{"formula": "fluorinated monoclinic HfO2(001), with 7.6 bridging F per nm²", "case": "surface Hf atom (bonded to 4 O and 2 F, and to F of the adsorbate; 0.9 Å below the adsorbate-free surface's top heavy atom) beside reacted HF (split into F (on Hf) and H (on O)), coverage 0.95 per nm²", "xc": "HSE06 ΔSCF on r2SCAN+rVV10 geometries", "remark": "its lab check passed, but had no case like this; one of several forms of this termination; the surface is metastable, as it has a lower form; its calibration, in a metal, may not carry over; other products may be lower; less sure for a transition metal in a compound", "Hf 4f7/2 core ionization energy (relative to the vacuum level of the surface with no adsorbate, calibrated using one experimental peak) [eV]": 23.12}
{"formula": "dried amorphous SiO₂ substrate with exposed, strained silicon sites and 1.4 × 10¹⁴ free OH groups per cm²", "case": "Hf atom (in C3H9HfO3; bonded to 3 O, and to 3 O of the surface) of reacted Hf(OMe)4 (split into C3H9HfO3 (on O and Si) and CH3O (on Si)), 0.69 nm⁻² coverage", "xc": "PBEsol ΔSCF on r2SCAN+rVV10 geometries", "remark": "its lab check passed, but had no case like this; one small patch, and a learned potential made the glass; the surface is metastable, as it has a lower form; its calibration, in a metal, may not carry over; other products may be lower; less sure for a transition metal in a compound", "Hf 4f7/2 core ionization energy (relative to the vacuum level of the surface with no adsorbate, calibrated using one experimental peak) [eV]": 21.45}
{"formula": "(0001) face of ruthenium with 25% of its hcp hollows filled by oxygen in a 2×2 superstructure", "case": "Hf atom (bonded to 4 Cl, and to O of the surface) of intact adsorbed HfCl4, 0.99 nm⁻² coverage", "xc": "r2SCAN ΔSCF on r2SCAN+rVV10 geometries", "remark": "its lab check passed, but had no case like this; its calibration, in a metal, may not carry over; less sure for a transition metal in a compound", "Hf 4f7/2 BE (vs. EF, one-point calibration to experiment) [eV]": 16.25}
{"formula": "zinc-blende ZnS(110), with one H2S for each top Zn, a third of them split into SH and H", "case": "Hf atom (in Cl3Hf; bonded to 3 Cl, and to 3 S of the surface) of the adsorbed product of the step S-H* + HfCl4 → S-HfCl3* + HCl, 0.82 nm⁻² coverage", "xc": "PBEsol ΔSCF on r2SCAN+rVV10 geometries", "remark": "its lab check passed, but had no case like this; the surface is metastable, as it has a lower form; its calibration, in a metal, may not carry over; the product may have lower forms; less sure, as electrons probably drifted into a level that the hole pulls down; less sure for a transition metal in a compound", "Hf 4f7/2 core ionization energy (relative to the vacuum level of the surface with no adsorbate, calibrated using one experimental peak) [eV]": 21.48}